{"formula": "Hf3Si3N8", "sg": "R3", "case": "Ge substituting for N (next to 2 Si), 1 in 16", "xc": "MACE-MPA-0+D3(BJ) (machine-learned potential)", "substitution energy E_sub [eV]": 3.88}